Si, indium–oxygen complex (In_Si–O_i), charge 0, Cs symmetry, local vibrational mode: the 2nd highest of 2, mostly of atoms other than the defect's O | PBEsol at r2SCAN's lattice | harmonic wavenumber for a supercell of 64 lattice sites with single-k-point sampling 603 1/cm
monoclinic HfO2 [P21/c], Al on Hf's site next to interstitial H, charge -2, C1 symmetry, local vibrational mode: the 2nd highest of 3 | PBEsol at r2SCAN's lattice | ω_harm 1281 1/cm
NH2/NH-terminated β-Si3N4(0001) (6.0 NH2 nm⁻², 6.0 NH nm⁻²), band of the scissor of NH2 bonded to two Si (one mode per cell) at the reacting site after the step N-H* + MoCl5 → N-MoCl4* + HCl, A_cell = 1.5 nm² | r2SCAN+rVV10 (remark: such values missed their lab check in r2SCAN+rVV10; the product may have lower forms) | harmonic vibrational wavenumber ν̃ 1588 1/cm | ω_harm (D in place of H) 1155 1/cm
zircon (ZrSiO4), phosphorus–vacancy complex (P_Si–V_Zr), charge -3, C2v symmetry, local vibrational mode: the highest of 2 | HSE06 at r2SCAN's lattice (remark: its lab check passed, but had no case like this) | ω_harm 1204 1/cm
α-cristobalite SiO2(101) with 4.9 NH2 per nm², band of the scissor of NH2 bonded to Si (4 modes per cell) at the reacting site after the step N-H* + HfCl4 → N-HfCl3* + HCl, 1.6 nm² cell | rev-vdW-DF2 (remark: such values missed their lab check in r2SCAN+rVV10; one of several forms of this termination; the product may have lower forms) | ω_harm (intensity-weighted mean) 1541 1/cm
gaseous Mo(N2)⁻, sextet, anion of: (dinitrogen)molybdenum | ωB97X-D3(BJ) | harmonic vibrational frequency of mode 1 of 3 (ascending order) 23 1/cm | harmonic vibrational frequency of mode 2 of 3 (ascending order) 59 1/cm | harmonic vibrational frequency of mode 3 of 3 (ascending order) 2494 1/cm
hydroxylated α-Al2O3(0001) surface with 15.3 bridging OH groups per nm², band of the O-H stretch of OH bonded to two Al (the lower in wavenumber of 2 such; 2 modes per cell) at the reacting site before the step O-H* + Hf(OMe)4 → O-Hf(OMe)3* + MeOH, A_cell = 1.4 nm² | DFT-PBEsol (remark: such values missed their lab check in r2SCAN+rVV10) | ω_harm (intensity-weighted mean) 3674 1/cm
Si2N2O [Cmc21], P on Si's site next to interstitial H, charge 0, C1 symmetry, local vibrational mode: the highest of 4, mainly a stretch of P-H | DFT-r2SCAN | ω_harm 2335 1/cm | ω_harm (defect H → D) 1674 1/cm